Task: estimate the r²SCAN result for the N_{i}–F_{O} complex in monoclinic HfO2 (P21/c) (O site (3 × Hf, 2.04–2.14 Å), q = 0) (remark: such values missed their lab check).
Answer: O 1s binding energy shift from the defect-free crystal in the initial-state approximation, for one atom 3.8 Å from the defect centre (lower value of 2 site types at this distance) -0.04 eV, initial-state O 1s core-level binding energy shift relative to the pristine crystal for an atom 3.8 Å from the defect center (higher value of 2 inequivalent site types at that distance) 0.08 eV, O 1s initial-state CLS (binding-energy scale, perfect-crystal reference) of one atom at a distance of 4.2 Å from the defect centre -0.08 eV, O 1s initial-state CLS (binding-energy scale, perfect-crystal reference) of one atom at a distance of 4.8 Å from the defect centre 0.16 eV and O 1s initial-state CLS (binding-energy scale, perfect-crystal reference) of one atom at a distance of 5.5 Å from the defect centre 0.19 eV

Q: What does r²SCAN give for the O_{i}–As_{Si} complex in quartz (SiO2) (P3221) (charge state +1) (remark: such values missed their lab check)?
A: The initial-state EB(defective) − EB(pristine) for O 1s, averaged over 2 atoms 3.6 Å from the defect center is 0.57 eV, the O 1s initial-state CLS (binding-energy scale, perfect-crystal reference) of one atom at a distance of 3.8 Å from the defect centre is 0.86 eV and the O 1s initial-state CLS (binding-energy scale, perfect-crystal reference) of one atom at a distance of 4.0 Å from the defect centre is 0.82 eV.